ligand-loss step in which adsorbed Cu(CF$_3$C(O)CC(CF$_3$)O) sheds its CF$_3$C(O)CC(CF$_3$)O ligand, which stays adsorbed, leaving Cu*, on η2-CuAl(001) terminated by both Al and Cu (axes b < c < a); optB88-vdW//rev-vdW-DF2 (remark: this method puts whole depositions too far uphill); reaction energy E$_{rxn}$, non-interacting separate adsorbates: -0.24 eV
gaseous FeCl(CO)4, name: tetracarbonylchloroiron; binary-encounter-Bethe (BEB) theory on G0W0 levels//ωB97X-D3(BJ) (remark: not checked against measurements); total electron ionization cross section at 10 eV: 0.185 Å²; total electron ionization cross section at 12 eV: 0.897 Å²; total electron ionization cross section at 15 eV: 2.18 Å²; total electron ionization cross section at 20 eV: 5.08 Å²; total electron ionization cross section at 30 eV: 10.7 Å²; total electron ionization cross section at 50 eV: 16.3 Å²
Nb at the Rh(111)/TiN(111) coincidence interface with Ti-terminated TiN, one solute atom per 1.00 nm², matched at 16:13 surface cells, rotated by 13.9°, TiN strained by -0.4% and -0.4%; RPBE (remark: not checked against measurements; an idealized interface, with no sites tried inside the TiN); min E$_{seg}$ vs. substitutional solute in bulk Rh (E$_{seg}$ < 0: segregation favored): 0.14 eV
P in place of Ti at the coincidence-lattice heterointerface of C54 TiSi$_2$(001) and N-terminated TiN(111), substituting for Ti 3.6 Å from the interface plane, one solute atom per 1.38 nm², matched at 7:19 surface cells, rotated by 4.2°, TiN strained by -3.1% and -3.6%, with a the shortest axis and c the longest; r2SCAN meta-GGA (remark: not checked against measurements; an idealized interface, with no sites tried inside the TiN); segregation energy relative to a substitutional site in bulk TiSi$_2$ (negative = favorable segregation): -1.50 eV
single Hf_N substitution in the top atomic plane of the N-terminated (10$\bar{1}$1) surface of ε-TaN, Hf relaxes off the site; rev-vdW-DF2 (remark: this method missed its lab check on pure metals; reference state: metastable, as a structure with a displaced host atom lies over 1 eV lower); ΔE$_{seg}$ (this site minus the equivalent site at 4.8 Å depth): -7.83 eV
H-terminated Ge(110) (one H per top Ge atom) with 1.5 HCl per nm² adsorbed, reaction HCl(g) → HCl(surface, split or whole), 1.36 nm² cell; RPA@PBEsol//r2SCAN+rVV10 (remark: r2SCAN+rVV10 missed its lab check on metals; a rebuilt layer, which a real surface needn't reach); mean reaction energy between zero coverage and this coverage: -0.14 eV
alpha-Al$_2$O$_3$, ($\mathrm{C_{Al}}$ + $\mathrm{Cl_{O}}$) complex, charge +1, spin 1/2, about C1 symmetry, nucleus: Al with 6 O at 1.83 to 1.97 Å, 2.71 Å from the atom with the most spin; DD-PBE0 on HSE06 geometries; e²qQ/h of ²⁷Al: 2.15 MHz; spin density integrated over the atom's Voronoi cell: 0.010 electrons
amorphous InZnO_x (In/Zn = 1/5), O atom (neighbours Zn at 1.88 Å (which has 4 O), Zn at 1.98 Å (4 O), Zn at 2.12 Å (4 O), In at 2.30 Å (6 O)), defect-free, quenched sample 3, 1 eV broadening, energy scale calibrated to ZnO's measured peak; LAK with a full core hole on r2SCAN geometries (remark: not checked against measurements; a learned potential made the glass); cross section at the 1st of 3 maxima in the O K-edge NEXAFS spectrum: 0.86 Mb; cross section at the 2nd of 3 maxima in the O K-edge NEXAFS: 0.78 Mb; photoabsorption cross-section σ at the 3rd of 3 O K-edge peaks: 0.50 Mb